| Crystal | Space group | Case | Method | Remark | Result |
|---|---|---|---|---|---|
| tetragonal Bi₂PdO₄(001) surface | P4/ncc | PdO₄ termination above 4 Bi, from the bulk band edges | DFT-HSE06 | - | electron affinity 3.42 eV |
| orpiment (As₂S₃) | - | As-site Sn (SnAs), 4e Wyckoff site, (x, y, z) = (0.38, 0.18, 0.01) | DFT-HSE06 | - | (0/+1) charge transition level above the VBM 0.80 eV; (0/+1) charge transition level below the CBM 1.92 eV; (−1/0) charge transition level above the VBM 1.06 eV; (−1/0) charge transition level below the CBM 1.66 eV |
| wolframite-type MgMoO₄ | - | O-site N (NO), Wyckoff position 4g (0.24, 0.12, 0.6) | r2SCAN with HSE06 band edges | further charges may be stable | photoluminescence linewidth at 300 K for recombination of a conduction-band electron with the defect in charge state 0 0.71 eV |
| tetragonal RuIn₃(001) surface | P4₂/mnm | half a layer of In termination above RuIn, from the bulk band edges | DFT-r2SCAN | - | ionization potential 4.45 eV |
| rhombohedral LaGaO₃ | R-3c | O-site Cl (ClO), under the most favorable growth conditions for the defect | r2SCAN with HSE06 band edges | - | formation energy at the VBM for charge state +1 0.03 eV; formation energy at the VBM for charge state 0 5.49 eV; formation energy at the VBM for charge state -1 11.26 eV |
| tetragonal CuInGeSe₄ | I-4 | H interstitial (Hᵢ) | DFT-HSE06 | - | (−1/+1) charge transition level above the VBM 1.35 eV; (−1/+1) charge transition level below the CBM 0.39 eV |
| monoclinic ZrO₂ | P2₁/c | complex of Zr-site Y and O-site Cl (YZr–ClO) | PBE0 | the host may rearrange around Cl_O(+3); the host may rearrange around Y_Zr(+1) | binding energy E_b for Cl_O (q = +3) + Y_Zr (q = +1) → (Cl_O-Y_Zr) (q = +4) (positive if bound) 0.74 eV |
| monoclinic Cr₅Se₈(100) surface | C2/m | Se termination above Cr | DFT-r2SCAN | - | electron work function 5.71 eV |
| Te2O5 | P21 | (102) surface, ending in TeO over 3 O, from the bulk band edges | DFT-r2SCAN | - | electron affinity 4.89 eV |
| MoₓHf₁₋ₓSe₂ (x = 0.65) | R3m | substitutionally disordered alloy | r2SCAN+rVV10 | - | site-averaged size of the atomic-sphere spin moment on molybdenum 0.19 μB |
| cubic BN | F-43m | complex of a B monovacancy and B-site Mg (VB–MgB) | DFT-r2SCAN | Mg_B–v_B can rearrange into a lower defect | binding energy E_b for Mg_B (q = -1) + V_B (q = 0) → (Mg_B-V_B) (q = -1) (positive if bound) 0.03 eV; binding energy E_b for Mg_B (q = -1) + V_B (q = -1) → (Mg_B-V_B) (q = -2) (positive if bound) -0.27 eV; binding energy E_b for Mg_B (q = -1) + V_B (q = -2) → (Mg_B-V_B) (q = -3) (positive if bound) -0.26 eV |
| Si | - | complex of the Cl interstitial and a substitutional Te atom (Clᵢ–Te_Si) | DFT-r2SCAN | - | binding energy E_b for Te_Si (q = 0) + Clᵢ (q = +1) → (Te_Si-Clᵢ) (q = +1) (positive if bound) 0.92 eV |